DFT results

HSE12s gives the (100) surface of Ba2CuN2 (I4/mmm) (6.0 Å film) a near-Fermi-level density of states (DOS, window half-width ≈ 0.2 eV) of 0.416 states/eV per atom.
LDA gives S incorporated on the O sublattice (S_O) (next to 1 Se and 2 V) in H2VSeO5 (P-1) (site fraction 1/20) a cell spin magnetic moment of 4 Bohr magnetons and a largest single-site spin moment (m_max) of 1.111 Bohr magnetons.
LDA gives a neutral Sc-site vacancy (V_Sc) in scandium cobalt hydride (ScCoH3) (Cmcm) (simulation box of 40 atoms) (remark: doubtful: the average over energy may be far from the value at the Fermi level itself, and can even change the other way) a near-Fermi-level density of states (DOS, window half-width ≈ 0.4 eV) of 0.270 states/eV per atom.
r²SCAN predicts that RuCo2NiAl4 intermetallic (C2) (remark: doubtful) has an a of 5.759 Å, a length of lattice vector b of 11.32 Å and a cell length c of 2.949 Å.
MACE-MPA-0 (machine-learned potential) gives In2HfSiO7 (Cm) a compression modulus of 112 GPa.
r²SCAN predicts that Rb incorporated on the Ba sublattice (Rb_Ba) in barium aluminum telluride (BaAl2Te4) (P4/nbm) (site fraction 1/4) has an a of 8.680 Å, a cell length c of 6.769 Å, an average distance from the dopant site to its 8 nearest neighbors of 3.699 Å and a relative change in volume per atom of 1.055 %.
r2SCAN+D3(BJ) predicts that TaNb3Pt12 (Fmm2) has a calculated Eg of 0.00 eV.
LDA predicts that the (110) face of rock-salt ScSe (t_film = 21.0 Å) has a near-Fermi-level density of states (DOS, window half-width ≈ 0.2 eV) of 0.665 states/eV per atom.
SCAN gives Ca4MgTeS4 (Immm) (remark: doubtful: it includes the strain energy of another functional's geometry) an alloy formation enthalpy from the Immm parent compounds Ca4MgS5 and Ca4MgTe5 of 49.03 meV per atom.
GGA-PBEsol gives rhodium platinum silicide (RhPtSi) (F-43m) a near-Fermi-level density of states (DOS, window half-width ≈ 0.4 eV) of 0.326 states/eV per atom.
GGA-PBEsol gives Ag incorporated on the Zn sublattice (Ag_Zn) in lanthanum zinc silicide (LaZnSi) (P-6m2) (site fraction 1/8) a near-Fermi-level density of states (DOS, window half-width ≈ 0.4 eV) of 0.662 states/eV per atom.
LDA gives the (001) surface of LaAs2 (P21/c) (10.2 Å film) an E_surf of 1.15 J/m2.